Calculated properties

Calculations on zirconium replacing niobium in TiNbCo4Al2 (space group P-4m2, no. 115) (1 out of 4) with HSE06 yield a D(E) averaged from about 0.4 eV below to about 0.4 eV above EF of 0.557 states/eV per atom. Calculations on Sb substituting for In (site 1 of 2) in In3Te4 (space group R-3m) (1 in 12) with rVV10 yield a D(E) averaged from about 0.4 eV below to about 0.4 eV above EF of 0.346 states/eV per atom. With r2SCAN, we obtain for tin replacing gallium (site 1 of 3) in Sc4Ga3Ge (space group Pmm2, no. 25) (1 out of 12) a D(E) averaged from about 0.4 eV below to about 0.4 eV above EF of 0.654 states/eV per atom. With PBEsol, we obtain for a neutral C vacancy in Nb4V2CN5 (space group P3m1) (48-atom cell) a D(E) averaged from about 0.4 eV below to about 0.4 eV above EF of 0.380 states/eV per atom. With HSEsol, we obtain for a neutral cobalt-on-iron antisite (14-fold site) in Fe3Co4Pt (space group I4/mmm, no. 139) (periodic cell with 32 atoms) a D(E) averaged from about 0.4 eV below to about 0.4 eV above EF of 0.376 states/eV per atom, a spin polarization around the Fermi energy of -41.77 %, a total spin moment ms of the cell of 67.72 μ_B and a maximum atom-resolved spin moment of 3.413 μ_B. Calculations on W substituting for Zr in Zr2InN (space group P63/mmc) (6.25% W) with PBEsol yield a D(E) averaged from about 0.4 eV below to about 0.4 eV above EF of 0.419 states/eV per atom. Calculations on a neutral hafnium monovacancy in Co6Hf2ZrSi6 (space group C2/m, no. 12) (periodic cell with 30 atoms) with SG4 yield a D(E) averaged from about 0.4 eV below to about 0.4 eV above EF of 0.542 states/eV per atom. With optPBE-vdW, we obtain for beta-Ti3Au (space group Pm-3n) a D(E) averaged from about 0.4 eV below to about 0.4 eV above EF of 1.160 states/eV per atom. Calculations on magnesium replacing aluminum in L10 titanium aluminide (12.5% Mg substitution) with HSE06 yield a D(E) averaged from about 0.4 eV below to about 0.4 eV above EF of 0.641 states/eV per atom. With OFR2, we obtain for A15 V3Au a D(E) averaged from about 0.4 eV below to about 0.4 eV above EF of 1.389 states/eV per atom. Calculations on ordered Ru3Al2Si0.5Ge0.5 (space group C2/m, no. 12) with r2SCAN yield a D(E) averaged from about 0.4 eV below to about 0.4 eV above EF of 0.540 states/eV per atom and a ΔH_mix relative to Ru3Al2Si (Cmmm) and Ru3Al2Ge (Cmmm) of 2.860 meV/atom. Calculations on cadmium replacing magnesium in ordered MgIn4.5Ga0.5 (space group P4/mmm, no. 123) (1 out of 4) with PBEsol yield a D(E) averaged from about 0.4 eV below to about 0.4 eV above EF of 0.420 states/eV per atom. With r2SCAN+SOC, we obtain for a neutral W-on-Nb antisite (site 3 of 3) in TaNb3W2C3 (space group P3m1) (36-atom cell) a D(E) averaged from about 0.4 eV below to about 0.4 eV above EF of 0.364 states/eV per atom. With LDA, we obtain for antimony replacing silicon (5-fold site) in ZrNi2Si3 (space group C2/m, no. 12) (1 out of 24) a D(E) averaged from about 0.4 eV below to about 0.4 eV above EF of 0.378 states/eV per atom. Calculations on La2RuRhGe4 (space group Pm, no. 6) with SCAN+rVV10 yield a D(E) averaged from about 0.4 eV below to about 0.4 eV above EF of 0.378 states/eV per atom. With PBEsol, we obtain for a neutral copper-on-iridium antisite (next to 12 Ir) in Ir3Cu (space group P4/mmm, no. 123) (periodic cell with 32 atoms) a D(E) averaged from about 0.4 eV below to about 0.4 eV above EF of 0.872 states/eV per atom.